rhombohedral Pb2SBr2 (space group R-3m, no. 166)
functional: DFT-LDA
min. optical phonon freq. at Γ (imag. as negative): 46.35 cm⁻¹

RbLiSe (space group P-6m2)
functional: r2SCAN meta-GGA
atomic volume: 28 A^3/atom

orthorhombic FePSe (space group Pmn2_1, no. 31)
functional: DFT-LDA
calculated E_g: 0.0 eV

KAg3HfSe4 (space group P-43m)
functional: evGW@r²SCAN
calculated lowest direct band-gap energy E_dir: 3.162 eV